[PBEsol] ScAgGe (P-62m), As substituting for Ge (next to 3 Ag and 6 Sc), 1 in 9: a = 6.808 angstrom, c = 4.002 angstrom, average distance from the impurity site to the 9 nearest atoms = 2.788 angstrom, relative change in volume per atom = -0.015 %